DFT results

GGA-PBE predicts that ScAl$_2$InO$_6$ in R3 (remark: doubtful: it includes the strain energy of another functional's geometry) has an energy of mixing from ScIn3O6 and ScAl3O6 in the R3 structure of 16.09 meV/atom.